First-principles data

Sc₂Fe₅C₄ (Fmmm, orthorhombic) by r²SCAN → per-atom electron population of the occupied Sc(3d) states 1.9, normalized first moment of the occupied Sc 3d projected density of states about EF -2.69 eV, per-atom electron population of the occupied Fe(3d) states 6.6, normalized first moment of the occupied Fe 3d projected density of states about EF -2.95 eV, per-atom electron population of the occupied C(2p) states 3.4, normalized first moment of the occupied C 2p projected density of states about EF -5.34 eV
Ba₃ZnSb₂O₉ (P-3m1, trigonal) by r²SCAN → per-atom electron population of the occupied Sb(5p) states 1.1, occupied Sb 5p band centre relative to the VBM -4.54 eV, per-atom electron population of the occupied O(2p) states 5.2, occupied O 2p band centre relative to the VBM -1.89 eV